Calculated properties

niobium-doped rutile GeO2 (P42/mnm), 4.17% Ge-site substitution, 1.5×10²¹ cm⁻³, periodic array of neutral dopants, at the undoped r2SCAN lattice, no spin-orbit coupling by HSE06 on r2SCAN geometries (remark: not checked against measurements) -> mean energy of the lowest majority-spin Nb d level in the conduction band (above the valence band edge) 5.22 eV, bottom of the lowest majority-spin Nb d level in the conduction band (above the valence band edge) 5.16 eV, top of the lowest majority-spin Nb d level in the conduction band (above the valence band edge) 5.29 eV, filling of the lowest majority-spin Nb d level in the conduction band 0.0 %, share on Nb of the lowest majority-spin Nb d level in the conduction band 71 %